First-principles data

| Compound | Space group | Functional | Result |
|---|---|---|---|
| orthorhombic K₂MgSiO₄ | Pca2₁, No. 29 | r²SCAN+SOC | VB spin splitting 0.00 meV; conduction-band spin splitting Δ_c 0.00 meV |
| LaAlO3 | C2/c | r²SCAN+SOC | VB spin splitting 0.00 meV; k-linear spin-splitting coefficient of the valence band 0.00 eV Å; conduction-band spin splitting Δ_c 0.00 meV; SOC-induced spin-splitting parameter α (conduction band) 0.00 eV Å |
| orthorhombic KTlS₃ | Cmc2₁, No. 36 | r²SCAN+SOC | VB spin splitting 13 meV; conduction-band spin splitting Δ_c 230 meV |
| orthorhombic Fr₂Se₃ | Cmc2₁, No. 36 | r²SCAN+SOC | VB spin splitting 29 meV; conduction-band spin splitting Δ_c 11 meV; SOC-induced spin-splitting parameter α (conduction band) 0.11 eV Å |
| rhombohedral HfV(PO₄)₃ | R3c, No. 161 | r²SCAN+SOC | VB spin splitting 0.00 meV; conduction-band spin splitting Δ_c 0.00 meV |
| rhombohedral Cs₂Li₂PuO₆ | R3̄m, No. 166 | r²SCAN+SOC | VB spin splitting 0.00 meV; k-linear spin-splitting coefficient of the valence band 0.00 eV Å; conduction-band spin splitting Δ_c 0.00 meV; SOC-induced spin-splitting parameter α (conduction band) 0.00 eV Å |
| Sn4SiS6 | Cc | r²SCAN+SOC | VB spin splitting 0.00 meV; k-linear spin-splitting coefficient of the valence band 0.05 eV Å; conduction-band spin splitting Δ_c 65 meV |
| rhombohedral IrTe₆Br₃ | R3̄c, No. 167 | r²SCAN+SOC | VB spin splitting 0.00 meV; k-linear spin-splitting coefficient of the valence band 0.00 eV Å; conduction-band spin splitting Δ_c 0.00 meV; SOC-induced spin-splitting parameter α (conduction band) 0.00 eV Å |
| monoclinic Ag₃IF₂ | C2/m, No. 12 | r²SCAN+SOC | VB spin splitting 0.00 meV; k-linear spin-splitting coefficient of the valence band 0.00 eV Å; conduction-band spin splitting Δ_c 0.00 meV; SOC-induced spin-splitting parameter α (conduction band) 0.00 eV Å |
| triclinic C₁₄H₂₆CdN₂O₁₄S₂ | P1̄, No. 2 | r²SCAN+SOC | VB spin splitting 0.00 meV; k-linear spin-splitting coefficient of the valence band 0.00 eV Å; conduction-band spin splitting Δ_c 0.00 meV; SOC-induced spin-splitting parameter α (conduction band) 0.00 eV Å |
| monoclinic Rb₂ThSnTe₄ | P2/m, No. 10 | r²SCAN+SOC | VB spin splitting 0.00 meV; k-linear spin-splitting coefficient of the valence band 0.00 eV Å; conduction-band spin splitting Δ_c 0.00 meV; SOC-induced spin-splitting parameter α (conduction band) 0.00 eV Å |
| hexagonal BaSrAs₂ | P6̄2m, No. 189 | r²SCAN+SOC | VB spin splitting 0.00 meV; k-linear spin-splitting coefficient of the valence band 0.08 eV Å; conduction-band spin splitting Δ_c 0.00 meV |
| monoclinic Cs₆AtBr₅ | C2/m, No. 12 | r²SCAN+SOC | VB spin splitting 0.00 meV; k-linear spin-splitting coefficient of the valence band 0.00 eV Å; conduction-band spin splitting Δ_c 0.00 meV; SOC-induced spin-splitting parameter α (conduction band) 0.00 eV Å |
| YZnInTe3 | P21/m | r²SCAN+SOC | VB spin splitting 0.00 meV; k-linear spin-splitting coefficient of the valence band 0.00 eV Å; conduction-band spin splitting Δ_c 0.00 meV; SOC-induced spin-splitting parameter α (conduction band) 0.00 eV Å |
| triclinic C₁₈H₁₆N₂O | P1̄, No. 2 | r²SCAN+SOC | VB spin splitting 0.00 meV; k-linear spin-splitting coefficient of the valence band 0.00 eV Å; conduction-band spin splitting Δ_c 0.00 meV; SOC-induced spin-splitting parameter α (conduction band) 0.00 eV Å |
| C12H14N8S2 | C2/c | r²SCAN+SOC | VB spin splitting 0.00 meV; k-linear spin-splitting coefficient of the valence band 0.00 eV Å; conduction-band spin splitting Δ_c 0.00 meV; SOC-induced spin-splitting parameter α (conduction band) 0.00 eV Å |
| monoclinic BaBe₂H₆ | C2/c, No. 15 | r²SCAN+SOC | VB spin splitting 0.00 meV; k-linear spin-splitting coefficient of the valence band 0.00 eV Å; conduction-band spin splitting Δ_c 0.00 meV; SOC-induced spin-splitting parameter α (conduction band) 0.00 eV Å |
| orthorhombic Sr₂HfTe₄ | Pbam, No. 55 | r²SCAN+SOC | VB spin splitting 0.00 meV; k-linear spin-splitting coefficient of the valence band 0.00 eV Å; conduction-band spin splitting Δ_c 0.00 meV; SOC-induced spin-splitting parameter α (conduction band) 0.00 eV Å |
| tetragonal KTl₄F₅ | I4/m, No. 87 | r²SCAN+SOC | VB spin splitting 0.00 meV; k-linear spin-splitting coefficient of the valence band 0.00 eV Å; conduction-band spin splitting Δ_c 0.00 meV; SOC-induced spin-splitting parameter α (conduction band) 0.00 eV Å |
| monoclinic TaOI₂Br | C2/m, No. 12 | r²SCAN+SOC | VB spin splitting 0.00 meV; k-linear spin-splitting coefficient of the valence band 0.00 eV Å; conduction-band spin splitting Δ_c 0.00 meV; SOC-induced spin-splitting parameter α (conduction band) 0.00 eV Å |
| AgCuCdGeSe4 | I-4 | r²SCAN+SOC | VB spin splitting 3 meV; k-linear spin-splitting coefficient of the valence band 0.46 eV Å; conduction-band spin splitting Δ_c 2 meV; SOC-induced spin-splitting parameter α (conduction band) 0.56 eV Å |
| trigonal lithium fluorosilicate | P321, No. 150 | r²SCAN+SOC | VB spin splitting 0.00 meV; conduction-band spin splitting Δ_c 0.00 meV |
| monoclinic BaPb₅S₆ | C2/m, No. 12 | r²SCAN+SOC | VB spin splitting 0.00 meV; k-linear spin-splitting coefficient of the valence band 0.00 eV Å; conduction-band spin splitting Δ_c 0.00 meV; SOC-induced spin-splitting parameter α (conduction band) 0.00 eV Å |
| triclinic CaZrTi₂O₇ | P1̄, No. 2 | r²SCAN+SOC | VB spin splitting 0.00 meV; k-linear spin-splitting coefficient of the valence band 0.00 eV Å; conduction-band spin splitting Δ_c 0.00 meV; SOC-induced spin-splitting parameter α (conduction band) 0.00 eV Å |